DFT results

Task: estimate the optB88-vdW//rev-vdW-DF2 result for Cl* on Si-terminated NbSi2(10-12) with I preadsorbed at a coverage of 5.2 nm⁻² (in-plane cell area 1.53 nm²) (remark: the same calculation in rev-vdW-DF2 missed its lab check on clean surfaces).
Answer: adsorption energy (negative if bound) -3.58 eV and change in adsorption energy from the clean surface (positive if weaker) 0.09 eV

Task: estimate the rev-vdW-DF2 on r2SCAN+rVV10 geometries result for Na single atom + V_S(top) in free-standing 1T-PtS2 monolayer (remark: the same calculation in r2SCAN+rVV10 missed its lab check).
Answer: binding energy (at its deepest site, against the free atom, positive if bound) 2.32 eV, energy relative to the free atom (at the transition state for passing through) 0.91 eV, energy relative to an adatom on the pristine sheet (at its deepest site) -0.63 eV and energy relative to an adatom on the pristine sheet (at the transition state for passing through) 2.59 eV

Task: estimate the DFT (r2SCAN) result for an In atom (bonded to 5 O; 3.89 Å from the defect) at interstitial H (charge +1; as a hydroxyl; nearest metals In at 2.7 Å, In at 2.7 Å, In at 2.7 Å, In at 2.8 Å and In at 2.9 Å) in In2O3 (amorphous) (remark: such values missed their lab check, which had only other elements; a learned potential made the glass).
Answer: quadrupole coupling C_Q of ¹¹⁵In 135 MHz and field-gradient asymmetry η 0.30

Task: estimate the CCSD(T)//ωB97X-D3(BJ) result for F⁻ formation from gaseous Si(GeH3)F3 by electron-induced ion-pair dissociation, leaving Si(GeH3)F2⁺ (remark: not checked against measurements).
Answer: thermochemical threshold energy at 0 K 10.95 eV

Task: estimate the DD-r2SCAN result for the O vacancy in monoclinic HfO2 (P21/c, no. 14) (oxygen site having 3 hafnium neighbours, mean distance 2.08 Å, excess of spin-up over spin-down worth 0 μB at charge +2 and 1 μB at charge +1) (remark: the host also self-traps holes; such barriers missed their lab check, and real ones can be far lower).
Answer: classical capture barrier from the configuration-coordinate curves (hole capture at charge +1) 1.77 eV and Marcus capture barrier (hole capture at charge +1) 1.45 eV

Task: estimate the HSE06 (partly with r2SCAN force constants) + T-matrix and Boltzmann transport result for a Pb-for-C substitution in 3C-SiC (F-43m, no. 216) (electrically neutral, 1x10^20 defects/cc) (remark: the same calculation in r2SCAN missed its lab check).
Answer: lattice thermal conductivity at 300 K (with only the defect's mass change) 165 W/(m K) and lattice thermal conductivity at 300 K (with only the defect's force-constant change) 304 W/(m K)

Q: What does LAK on r2SCAN geometries give for an In atom (neighbours O at 2.10, 2.12, 2.14, 2.16, 2.20 and 2.49 Å; nearest metal Ga at 3.34 Å; 2.63 Å from the defect) at interstitial H (charge +1; as a hydroxyl; nearest metals Zn at 2.4 Å, Zn at 2.5 Å, In at 2.6 Å, In at 2.8 Å and Ga at 3.3 Å) in non-crystalline InGaZnO4 formed by cooling at 3 kelvin per picosecond (remark: such values missed their lab check, which had only other elements; a learned potential made the glass)?
A: The quadrupole coupling C_Q of ¹¹⁵In is 257 MHz and the field-gradient asymmetry η is 0.41.

Q: What does transition-state theory on r2SCAN+rVV10 give for the reaction [C4H9S]* + Hf(NMe2)4 → NMe2* + [C4H9S]Hf(NMe2)3 (Hf(NMe2)4 = tetrakis(dimethylamido)hafnium) at a full inhibitor layer of butanethiol (bound by BuSH → C4H9S* + ½ H2; 5.9 per nm²), less one molecule per cell, on bare Mo(110) slab (1.54 nm² periodic slab, gas held at 10 Pa) (remark: not checked against measurements; from a constrained structure, not a true saddle; with estimated vibrations)?
A: The log10 of the prefactor of the reaction from the adsorbed state in s⁻¹ (250 °C) is 9.1 and the log10 of the rate constant of the reaction from the adsorbed state in s⁻¹ (250 °C) is -41.4.

Task: estimate the r2SCAN+rVV10 result for a surface Rh atom (bonded to 9 Rh, and to N of the adsorbate; 0.2 Å above the adsorbate-free surface's top heavy atom) beside reacted N2O (split into N2 (on Rh) and O (on Rh)) on Rh(111) (clean surface) (areal coverage of 1.01 per square nanometer) (remark: other products may be lower).
Answer: shortest bond length Rh-Rh 2.66 Å, longest bond length Rh-Rh 2.81 Å and bond length Rh-N (to the adsorbate) 1.92 Å

Task: estimate the DFT (r2SCAN) result for Sn at the (10-11)[1-210] symmetric tilt grain boundary in hcp Ru (one solute atom per 0.66 nm²) (remark: this method missed its lab check).
Answer: segregation energy from a substitutional site in bulk Ru (negative if bound) (most stable site) -0.23 eV

Task: estimate the DD-r2SCAN result for Al on Sn's site next to a vacancy of O in rutile SnO2 (P42/mnm) (in its lowest form at each charge) (remark: not checked against measurements).
Answer: lowest principal value of the elastic dipole (positive if it expands the crystal) (charge +1, Fermi level at the valence band top) -21.2 eV, middle principal value of the elastic dipole (positive if it expands the crystal) (charge +1, Fermi level at the valence band top) -9.2 eV and highest principal value of the elastic dipole (positive if it expands the crystal) (charge +1, Fermi level at the valence band top) 3.6 eV

Task: estimate the ωB97M-V/SMD//B3LYP-D4 result for aqueous-phase Si–H bond scission by H2O with H3PO4 assistance in the Si model cluster Si(SiH3)3-H (reactants plus 3 explicit H2O, etchant conc. 1 M, direct non-adduct route) (remark: this method missed its lab check).
Answer: Gibbs energy of the reactant complex relative to the separated reactants (25 °C) 26.7 kJ/mol, Gibbs energy of the transition state relative to the separated reactants (Si-O forms, Si-H breaks and 4 H transfers, 25 °C) 148.3 kJ/mol and Gibbs energy of the product complex relative to the separated reactants (25 °C) -11.3 kJ/mol